Computed values

| crystal | space group | case | theory | remark | conduction-band effective mass [m_0] |
|---|---|---|---|---|---|
| MoWO6 | P4/mmm | - | GGA-PBE | doubtful: the gap is so narrow that the bands may be inverted | 0.22 |
| F2 H2 Li1 Sc1 | #160 | - | PBE+D3(BJ) | - | 3.68 |
| demicheleite-(Cl) (BiSCl) | - | +0.5% biaxial strain in the (001) plane | r²SCAN | - | 0.70 |
| CsSb2Se4 | P-1 | +1% biaxial strain in the (001) plane | GGA-PBEsol | doubtful | 0.57 |
| S1 Se2 Zn3 | #156 | +1% uniaxial strain along [1-100], other dimensions held | GGA-PBEsol | - | 0.11 |
| Cd1 Pb1 Se2 | #166 | - | r²SCAN | - | 0.19 |
| Ga1 In1 O3 | #8 | +3% uniaxial strain along [001], other dimensions held | GGA-PBEsol | - | 0.17 |
| O6 Sn1 Sr2 Ti1 | #123 | - | GGA-PBEsol | doubtful | 0.64 |
| O6 Pb2 Sn1 Ti1 | #160 | -1.6% uniaxial strain along [0001] | GGA-PBE | - | 0.86 |
| Al1 Ga1 In2 Se6 | - | freestanding sheet, +3% biaxial strain in its plane | revPBE+D3(BJ) | - | 0.34 |
| tetragonal PbTiO3 | P4mm | at 16 GPa | LDA | doubtful | 0.62 |
| BaSrZrTiO6 | Pmm2 | +1.5% biaxial strain in the (001) plane | r²SCAN | doubtful | 1.81 |
| Ge1 O6 Si1 Sn1 | #3 | - | LDA | - | 0.50 |
| Ge1 Si1 | #11 | -1.2% biaxial strain in the (001) plane | GGA-PBEsol | doubtful: the gap is so narrow that the bands may be inverted | 0.27 |
| Mg5 Se6 Zn1 | #65 | - | GGA-PBE | doubtful | 0.21 |
| B2 O7 Sc2 Sr1 | #155 | on the lattice of BaSc2B2O7 | LDA | - | 0.57 |